Calculated properties

thermal ALD of Cu on Cu(111) from Cu(hfac)2, then chd, doses: 10 Pa for 2 s then 100 Pa for 10 s, with 5 s purges, chd: 1,3-cyclohexadiene, hfac: hexafluoroacetylacetonate by a mean-field microkinetic model on RPBE//rev-vdW-DF2 (worse than guessing on published processes) (remark: this model missed its lab check; the precursor already loosens a ligand as it lands; the model has no sink for the precursor's carbon, so any that stays limits growth; no growth of Cu; that may be false, as this functional puts deposition too far uphill) → net growth per cycle (GPC) of Cu at 100 °C 0.00 atoms/nm², net growth per cycle (GPC) of Cu at 200 °C 0.00 atoms/nm², net growth per cycle (GPC) of Cu at 300 °C 0.00 atoms/nm², net growth per cycle (GPC) of Cu at 400 °C 0.00 atoms/nm²
La2O3(0001) (hexagonal), starting from the bare surface, with 3.3 O per square nanometre exchanged for 2 Br apiece, cell area 1.20 nm² by r²SCAN+rVV10 (remark: a rebuilt layer, which a real surface needn't reach) → ⟨q_Bader⟩, added Br, CN_La = 3 -0.70 e, average Br-La distance for added Br with 3 bonded La neighbors 3.074 angstrom
SiH(NMe2)3 adsorbed on α-cristobalite SiO2(101) with 4.9 F per nm², molecular adsorbate, areal density 0.61 nm⁻² by r²SCAN+rVV10 (remark: not checked against measurements) → adsorption energy, defined as E(adsorbate/surface) − E(surface) − E(free adsorbate) -0.62 eV
Au [Fm-3m], free-standing 1.19 nm thick (111) film, 5 atomic layers, with 6.8 F atoms/nm² adsorbed in an ordered layer on the top face by r²SCAN (remark: this method missed its lab check on elements' work functions) → mean work function φ (upper and lower surfaces) 6.23 eV